an unsupported (001) nanosheet comprising 6 cationic layers of m-Hf0.5Zr0.5O2 (P21/c) (alternately stacked hafnium and zirconium planes, uncoated) was studied in r2SCAN+rVV10 (remark: not checked against measurements), where its mean bond distance from O to its 2 nearest-neighbor cations at the surface where the vacuum level is higher equals 2.03 angstrom, its mean Bader charge qB of oxygen with 2 cation neighbours at the face where the vacuum level is higher equals -1.28 e, its mean bond distance from O to its 3 nearest-neighbor cations at the surface where the vacuum level is higher equals 2.06 angstrom, its mean Bader charge qB of oxygen with 3 cation neighbours at the face where the vacuum level is higher equals -1.28 e, its mean bond distance from O to its 4 nearest-neighbor cations at the surface where the vacuum level is higher equals 2.24 angstrom and its mean Bader charge qB of oxygen with 4 cation neighbours at the face where the vacuum level is higher equals -1.37 e.

Within r2SCAN+rVV10, a free-standing (101) film of 7 cation layers cut from polar orthorhombic (Pca21) ZrO2 (polar axis c, bare) (remark: not checked against measurements; it may have no barrier to the lower form; only metastable) is found to have a mean cation–O bond length for 2-coordinate O on the negatively polarized surface of 2.00 angstrom, a Bader charge averaged over O atoms bound to 2 cations on the face with negative polarization charge of -1.24 e, a mean cation–O bond length for 3-coordinate O on the negatively polarized surface of 2.14 angstrom and a Bader charge averaged over O atoms bound to 3 cations on the face with negative polarization charge of -1.31 e.

a polar o-phase (Pca21) HfO2 (001) film with 6 layers of metal ions and vacuum on both sides (polar axis: c, biaxial strain: -1.5%, adsorbates per 25 Å² cell: 1 OH⁻ (positive face) + 1 H⁺ (negative face)) was studied in r2SCAN+rVV10 (remark: not checked against measurements), where its mean d(M–O_2c) at the P⁺ surface equals 1.98 angstrom, its average Bader charge of 2-fold coordinated O on the positive polar surface equals -1.28 e, its mean d(M–O_4c) at the P⁺ surface equals 2.18 angstrom, its average Bader charge of 4-fold coordinated O on the positive polar surface equals -1.35 e, its d_avg(OH–cation) for 2-fold coordination at the positive polar surface equals 2.21 angstrom and its Bader charge averaged over OH species bonded to 2 cations at the surface with positive bound charge equals -0.70 e.